GGA-PBEsol gives Mn9InGa2 [P-62m] (+1% biaxial strain in the (0001) plane) (remark: doubtful) a magnetization M of 0.33 μB per atom. PET-MAD-S 1.6 (machine-learned potential) predicts that SnZnAg2H8 [P3m1] has a wavenumber of the lowest-lying optical phonon at the Brillouin zone centre (negative if imaginary) of -1018 1/cm.